Computed values

Within PBEsol on r²SCAN geometries, one impact of a neutral 14.3 eV Xe atom on bare Pt(111) (incident at 45° from the normal, on a line that passes 1.72 Å from Pt at the top and 1.99 Å from Pt at the top, slab at 0 K, at the moment of the greatest force on the projectile) (remark: not checked against measurements; one trajectory, not a mean) is found to have a potential energy (relative to the slab at rest and the projectile far away) of 3.17 eV. Within PBEsol on r²SCAN geometries, one impact of a neutral 8 eV He atom on bare W(100) surface (incident along the normal, on a line that passes 1.27 Å from W at the top and 1.01 Å from W 1.5 Å below the top, slab at 0 K, at the moment of the greatest force on the projectile) (remark: not checked against measurements; one trajectory, not a mean) is found to have a potential energy (relative to the slab at rest and the projectile far away) of 4.06 eV. Within r²SCAN+rVV10 on r²SCAN geometries, one impact of a neutral 25 eV Ar atom on free sheet of graphene (incident along the normal, on a line that passes 1.10 Å from C at the top and 1.11 Å from C at the top, slab at 0 K, at the moment of the greatest force on the projectile) (remark: not checked against measurements; one trajectory, not a mean) is found to have a potential energy (relative to the slab at rest and the projectile far away) of 13.71 eV. Within r2SCAN, one impact of a neutral 25 eV Cl atom on clean (-111) surface of monoclinic HfO2 (incident along the normal, aimed at a point 0.1 Å from the highest Hf atom, on a line that passes 1.69 Å from O at the top and 0.10 Å from Hf 0.9 Å below the top, slab at 0 K, at the moment of the greatest force on the projectile) (remark: not checked against measurements; one trajectory, not a mean) is found to have a potential energy (relative to the slab at rest and the projectile far away) of 20.63 eV. One impact of a neutral 15 eV Ar atom on Cl-terminated Si(100)-(2×1) (one Cl per dimer atom) (incident along the normal, aimed at a point 0.1 Å from the highest Si atom, on a line that passes 0.75 Å from Cl 1.9 Å above the top and 0.10 Å from Si at the top, slab at 0 K, at the moment of the greatest force on the projectile) was studied in r²SCAN+rVV10 on r²SCAN geometries (remark: not checked against measurements; one trajectory, not a mean), where its potential energy (relative to the slab at rest and the projectile far away) equals 6.82 eV. Within RPBE on r²SCAN geometries, one impact of a neutral 25 eV H atom on monolayer MoS2 (incident along the normal, aimed at a point 0.1 Å from the highest Mo atom, on a line that passes 1.77 Å from S at the top and 1.80 Å from S at the top, slab at 0 K, at the moment of the greatest force on the projectile) (remark: not checked against measurements; one trajectory, not a mean) is found to have a potential energy (relative to the slab at rest and the projectile far away) of 24.77 eV. One impact of a neutral 25 eV Ar atom on bare Cu(111) surface (incident along the normal, on a line that passes 1.39 Å from Cu at the top and 1.43 Å from Cu at the top, slab at 0 K, at the moment of the greatest force on the projectile) was studied in PBEsol on r²SCAN geometries (remark: not checked against measurements; one trajectory, not a mean), where its potential energy (relative to the slab at rest and the projectile far away) equals 12.44 eV. One impact of a neutral 25 eV Ar atom on bare Mo(110) surface (incident along the normal, aimed at a point 0.1 Å from the middle of the widest gap between the top atoms, on a line that passes 1.56 Å from Mo at the top and 1.72 Å from Mo at the top, slab at 0 K, at the moment of the greatest force on the projectile) was studied in r2SCAN (remark: not checked against measurements; one trajectory, not a mean), where its potential energy (relative to the slab at rest and the projectile far away) equals 13.84 eV.